Simulation summary

Task: estimate the r2SCAN meta-GGA result for Ag2SnGeS4 [Ama2].
Answer: effective electron mass in the a direction 0.24 m0, electron effective mass along [010] 1.2 m0 and m_e* along c 2.0 m0

Task: estimate the r²SCAN+rVV10 result for C32H34N4O10 [P-1].
Answer: electron effective mass m_e* at 2° from a 4.4 m0

Task: estimate the r2SCAN meta-GGA result for SrPd(SeO3)2 [C2/c].
Answer: electron effective mass along [010] 1.4 m0

Q: What does r2SCAN meta-GGA give for TlCuScF6 [C2]?
A: The electron effective mass at 4° from [101] is 13 m0.

Q: What does r²SCAN+rVV10 give for Rb4DyHo3Se8 [R-3m]?
A: The electron mass m* in the basal (ab) plane is 0.46 m0 and the m_e* along c is 0.68 m0.

Q: What does r²SCAN+rVV10 give for Sn2H3CPO3Cl2 [P-1]?
A: The electron effective mass along [010] is 0.46 m0, the electron effective mass at 2° from the normal to the bc plane is 4.8 m0 and the electron effective mass along a direction 3° from the reciprocal axis c* is 27 m0.

Task: estimate the r²SCAN+rVV10 result for CaAg2SnSe4 [I222].
Answer: effective electron mass in the a direction 0.19 m0, m_e* along c 0.42 m0 and electron effective mass along [010] 0.46 m0

Q: What does r2SCAN meta-GGA give for Sc2TiO5 [Cmc2_1]?
A: The effective electron mass in the a direction is 1.3 m0 and the m_e* along c is 10 m0.

Q: What does r²SCAN+rVV10 give for LiPaSb2S6 [R3]?
A: The electron mass m* in the basal (ab) plane is 21 m0 and the m_e* along c is 25 m0.

Task: estimate the r2SCAN meta-GGA result for Th2Ta6O19 [P63/mcm].
Answer: electron mass m* in the basal (ab) plane 2.6 m0 and m_e* along c 1.7 m0

Q: What does r²SCAN+rVV10 give for Tl2BiPuS4 [P2/m]?
A: The electron effective mass at 5° from [101] is 0.24 m0, the electron effective mass along [010] is 0.27 m0 and the electron effective mass at 10° from [10−1] is 1.5 m0.

Q: What does r²SCAN+rVV10 give for Fr5HCl4 [Immm]?
A: The electron effective mass along [010] is 0.45 m0, the effective electron mass in the a direction is 0.55 m0 and the m_e* along c is 2.7 m0.